Computed values

optB88-vdW//rev-vdW-DF2 gives the surface step CH3CH2CH2CH3(ads) → CH3CH2CH2CH2(ads) + H(ads) on CsCl-structured RuSi(110) with mixed Ru/Si termination (remark: not checked against measurements) an energy of reaction with all species adsorbed separately of 0.59 eV.
r2SCAN+rVV10//rev-vdW-DF2 predicts that the reaction Ru(MeCp)* + O* → Ru(cyclo[C(CH2)CHCHCHCH])* + OH* on Ru(0001) (remark: this method puts whole depositions too far uphill) has an energy of reaction with all species adsorbed separately of 0.60 eV.
optB88-vdW//rev-vdW-DF2 gives the transfer of the cyclo[C(CHCH3)CHCHCHCH] ligand from Ir(cyclo[C(CHCH3)CHCHCHCH])(chd)* to the Ir(111) surface, leaving Ir(chd)* (chd: 1,3-cyclohexadiene) (remark: this method puts whole depositions too far uphill) an energy of reaction with all species adsorbed separately of -0.48 eV.
r2SCAN+rVV10//rev-vdW-DF2 predicts that *CH2C → *CHC + *H over W(110) (remark: not checked against measurements) has an energy of reaction with all species adsorbed separately of -1.32 eV.
RPBE//rev-vdW-DF2 predicts that SiBr* → Br* + Si* on Mo(110) (remark: not checked against measurements) has an energy of reaction with all species adsorbed separately of -0.66 eV.
rev-vdW-DF2 predicts that the reaction CH3CH2CH2CH* → CH3CH2CH2C* + H* on Al/Ni-terminated NiAl(110) (remark: not checked against measurements) has an energy of reaction with all species adsorbed separately of -0.34 eV.
optB88-vdW//rev-vdW-DF2 predicts that the reaction CH2CCCHCHCHCC* → CH2CCCHCHCH* + C2* on Al/Ir-terminated IrAl(110) (remark: not checked against measurements) has an energy of reaction with all species adsorbed separately of 0.19 eV.
rev-vdW-DF2 predicts that the reaction B2* → 2 B* on Al/Co-terminated CoAl(110) (remark: not checked against measurements; the surface itself rearranges) has an energy of reaction with all species adsorbed separately of -0.93 eV.
ωB97M-V//r2SCAN+rVV10 predicts that the reaction [C4H10O3P]H* + HfCl4 → [C4H10O3P]HfCl3* + HCl at a full inhibitor layer of butylphosphonic acid (bound by BuPO3H2 + OH* → PC4H10O3* + H2O; 4.5 per nm²) on hydroxylated monoclinic ZrO2(-111), with 4.5 bridging OH per nm² (1.33 nm² cell) (remark: not checked against measurements; a chelated product may be lower; the reference layer relaxed to a lower form) has a reaction energy from the separated reactants to the separated products of 0.26 eV.
r2SCAN+rVV10//rev-vdW-DF2 gives the elementary step SiH2I2* → SiHI2* + H* on the Si-terminated (111) surface of CoSi2 at a preadsorbed Si coverage of 16.1 nm⁻² (1.12 nm² cell) (remark: not checked against measurements) an energy of reaction with all species adsorbed separately of -1.07 eV.
rev-vdW-DF2 on r2SCAN+rVV10 geometries gives the reaction Hf-O + H2O → Hf-OH + H-O of one molecule with one Hf-O bond in glassy HfSiO4 (lowest found in a search over such bonds) (remark: the same calculation in r2SCAN+rVV10 missed its lab check on reaction energies; a learned potential made the glass; the search is unsure in glasses with a metal; the attacked bond doesn't fully break) a ΔE_rxn (vs. free molecule + empty glass, negative = favourable) of -1.53 eV.
HSE06-D3(BJ)//r2SCAN+rVV10 gives the reaction [C2H3O2]* + WF6 → F* + [C2H3O2]WF5 at a full inhibitor layer of acetic acid (bound by AcOH + OH* → C2H3O2* + H2O; 3.4 per nm²), less one molecule per cell, on amorphous SiO2 surface with an OH density of 4.1 nm⁻² (1.45 nm² cell) (remark: not checked against measurements; one patch of a glass that a learned potential made; the slab has a lower form) a ΔE_r for forming the adsorbed products from the non-interacting reactants of -0.90 eV and a reaction energy from the separated reactants to the separated products of 0.07 eV.
RPBE//rev-vdW-DF2 gives HCHO* → CH2* + O* on the Mo/N-terminated β-Mo2N(001) surface (remark: not checked against measurements) an energy of reaction with all species adsorbed separately of -0.45 eV.
RPBE//rev-vdW-DF2 predicts that the dissociation of adsorbed Ti(CH<sub>2</sub>)(CH<sub>3</sub>) into adsorbed Ti(CH<sub>3</sub>) and CH<sub>2</sub> on the Si-terminated C54 TiSi<sub>2</sub>(111) surface (remark: this method puts whole depositions too far uphill) has an energy of reaction with all species adsorbed separately of -0.10 eV.
r2SCAN on r2SCAN+rVV10 geometries gives the reaction Al-N + HBr → Al-Br + H-N of one molecule with one Al-N bond in glassy AlN (at one 2.06 Å bond picked as typical, with the attacked Al bonded to 4 N, and the leaving N to 5 Al at angles of 90°, 96°, 110° and 154° to the bond) (remark: the same calculation in r2SCAN+rVV10 missed its lab check on reaction energies; a learned potential made the glass; other bonds change too; the search is unsure in glasses with a metal; the molecule falls apart with no barrier; the attacked bond doesn't fully break; includes a lasting rearrangement of the glass) a ΔE_rxn (vs. free molecule + empty glass, negative = favourable) of 3.88 eV.
ωB97M-V//r2SCAN+rVV10 predicts that the ligand transfer F* + AlCl(CH3)2 → Cl* + AlF(CH3)2, which hands Cl to a top Ga atom (originally bonded to 5 F) on five-coordinate site of GaF3(01-12) (2.01 nm² cell) (remark: not checked against measurements; the ligand ends on another atom) has a reaction energy from the separated reactants to the separated products of -0.48 eV.